First-principles data

Crystal & Space group & System & Method & Remark & Result \\
\hline
pristine (111) facet of Ir & - & ordered monolayer of the sulfonic acid C4H10O3S (R-SO3H → RSO3* + ½ H2, R = butyl), 5.24 molecules per nm², 1 per cell & rev-vdW-DF2 & this kind of calculation missed its lab check; such tilts were far too large & chain tilt angle from the surface normal 38 deg \\
sphalerite zinc(II) selenide & - & ($\mathrm{N_{Se}}$–$\mathrm{Li_{Zn}}$) defect complex, charge -1, C3v symmetry, local vibrational mode: the 2nd highest of 3, shared by the defect's N and Li, 2-fold degenerate & DFT (r2SCAN) & the cell may be too small & ν$_{harm}$(¹⁵N) − ν$_{harm}$(¹⁴N) for isotopic substitution of the defect N -4.4 cm^-1; isotope shift Δω of the harmonic mode frequency for the ⁶Li defect relative to the ⁷Li defect 13.0 cm^-1 \\
α-Al2O3 & R-3c & C on O's site next to C on O's site, charge +1, C1 symmetry & PBEsol at r²SCAN's lattice & - & C-C bond distance at the defect site 1.334 angstrom \\
I-loss step SiBr$_{2}$I* → SiBr$_{2}$* + I* on the ScSi(010) slab (Sc/Si-terminated, bulk cell edges c < a < b) & - & - & r²SCAN+rVV10//rev-vdW-DF2 & the same calculation in rev-vdW-DF2 missed its lab check; the saddle is mainly another motion than the bond's breaking; further bonds break past the saddle & barrier height from the adsorbed reactant to the transition state 0.14 eV \\
β-gallia & - & ($\mathrm{v_{O}}$–$\mathrm{C_{O}}$) defect complex, charge -1, spin 1/2, on the O site with 3 Ga at a mean 1.91 Å and the O site with 4 Ga at a mean 2.01 Å, about Cs symmetry, nucleus: O with 3 Ga at 1.84 to 1.94 Å, 3.27 Å from the atom with the most spin, mean of 2 alike & r²SCAN on HSE06 geometries & this charge is never the stable one & ¹⁷O NQCC 4.83 MHz; atomic spin population (Voronoi partitioning) 0.024 electrons \\
gaseous Ti(CF3)(OMe)3 & - & name: trimethoxo(trifluoromethyl)titanium & G0W0@ωB97X-D3(BJ)//ωB97X-D3(BJ) & not checked against measurements & vertical ionization energy from occupied level 7 (counted from the HOMO, degenerate levels as one) 15.6 eV; vertical ionization energy from occupied level 8 (counted from the HOMO, degenerate levels as one) 15.7 eV; vertical ionization energy from occupied level 9 (counted from the HOMO, degenerate levels as one) 16.0 eV; vertical ionization energy from occupied level 10 (counted from the HOMO, degenerate levels as one) 17.8 eV; vertical ionization energy from occupied level 11 (counted from the HOMO, degenerate levels as one) 18.7 eV; vertical ionization energy from occupied level 12 (counted from the HOMO, degenerate levels as one) 22.0 eV \\
Co(CO)$_{3}$(NO) adsorbed on N-precovered (5.4 nm⁻²) Si-terminated CoSi$_{2}$(111) & - & 1.12 nm² cell & r²SCAN+rVV10//rev-vdW-DF2 & the same calculation in rev-vdW-DF2 missed its lab check on clean surfaces; the surface itself rearranges; the layer rearranges into a higher form than its reference, and a lower one may exist; the layer has a lower arrangement that the search missed; may include a further rebuilding of the surface; the layer is metastable; it binds differently on the clean surface & change in E$_{ads}$ with respect to the pristine surface (positive = less strongly bound) -1.57 eV \\
P42/nmc tetragonal Hf$_{0.5}$Zr$_{0.5}$O$_{2}$ containing 6.25% strontium and 12.5% niobium on the metal sites & - & stress-free, one quasi-random Hf13Zr13Nb4Sr2O64 cell & r²SCAN+rVV10 & this method missed its lab check; the tetragonal cell is distorted, and is tetragonal only on average & mean static relative permittivity at constant strain 36.9; ε$_{min}$^S (static, smallest principal value) 18.8; ε$_{2}$^S (static, ε$_{1}$^S ≤ ε$_{2}$^S ≤ ε$_{3}$^S, principal values) 44.8; largest eigenvalue of the static dielectric tensor at fixed strain 46.9 \\